Calculated properties

According to r2SCAN+rVV10, Sr5PoSe4 (I4/m) has a closest Sr–Se contact distance of 3.07 angstrom and a closest Sr–Po contact distance of 3.19 angstrom.